* NdFeCoGe2 (I-4m2, No. 119): PBEsol density ρ 8.386 g/cm3, mean NN distance 2.472 Å, a 3.980 Å, c-axis lattice parameter 10.11 Å, average distance from the Nd site to its 16 nearest neighbors 3.170 Å
* HfW3O8 (Immm, No. 71): PBE density ρ 10.11 g/cm3, mean NN distance 2.011 Å, a 5.796 Å, unit cell dimension b 6.905 Å, c-axis lattice parameter 7.040 Å, average distance from the W site to its 6 nearest neighbors 2.029 Å